Simulation summary

Within MACE-MPA-0+D3(BJ) (machine-learned potential), MgZnCs2I2Br4 [I4/mmm, #139] (remark: without LO-TO splitting) is found to have an ω_max(Γ) of 208 cm-1. Within DFT-HSE06, ZnCdMg2Te4 [I-42m, #121] (remark: without LO-TO splitting) is found to have an ω_max(Γ) of 263 cm-1. ZnMgPb3Te5 [R3m, #160] was studied in PET-OMat-S (machine-learned potential) (remark: without LO-TO splitting), where its ω_max(Γ) equals 204 cm-1. Within DFT-PBEsol, SnPb2CaTe4 [P2/m, #10] (+2.4% uniaxial strain along [001]) (remark: without LO-TO splitting) is found to have an ω_max(Γ) of 170 cm-1. Within MACE-MPA-0 (machine-learned potential), Rh2LaSi2C [I4/mmm, #139] (on the lattice of LaRh2Si2N) (remark: without LO-TO splitting) is found to have an ω_max(Γ) of 1066 cm-1. ZnCu2SiO4 [C2/m, #12] was studied in DFT-HSE06 (remark: without LO-TO splitting), where its ω_max(Γ) equals 792 cm-1. CdCu2Zr [Fm-3m, #225] was studied in DFT-PBEsol (remark: without LO-TO splitting), where its ω_max(Γ) equals 204 cm-1. AlTi2Sb3 [P-4m2, #115] was studied in DFT-PBEsol (remark: without LO-TO splitting), where its ω_max(Γ) equals 329 cm-1. Ga2CaO4 [P21/m, #11] (on the lattice of CaAl2O4) was studied in DFT-PBEsol (remark: without LO-TO splitting), where its ω_max(Γ) equals 780 cm-1. Within MACE-MPA-0 (machine-learned potential), PdPtAgGa [I4/mmm] (+2% biaxial strain in the (001) plane) (remark: without LO-TO splitting) is found to have an ω_max(Γ) of 186 cm-1. Sn3Nb4Sc4Ge [I4mm, #107] was studied in PET-OMat-S (machine-learned potential) (remark: without LO-TO splitting), where its ω_max(Γ) equals 242 cm-1. Within DFT-HSE06, Ga2Cu2Se3S [C2, #5] (at 1 GPa) (remark: without LO-TO splitting) is found to have an ω_max(Γ) of 342 cm-1. Within MACE-MPA-0 (machine-learned potential), MoZrTiSi6 [P2, #3] (remark: without LO-TO splitting) is found to have an ω_max(Γ) of 380 cm-1. Within GFN1-xTB (tight binding), InAl4PAs4 [R3m] (remark: without LO-TO splitting) is found to have an ω_max(Γ) of 426 cm-1. Within DFT-PBEsol, BaCaHf2O6 [Imm2] (remark: without LO-TO splitting) is found to have an ω_max(Γ) of 794 cm-1. antiperovskite Ca3SnO [Pm-3m] (+2.25% biaxial strain in the (110) plane) was studied in DFT (LDA) (remark: without LO-TO splitting), where its ω_max(Γ) equals 305 cm-1.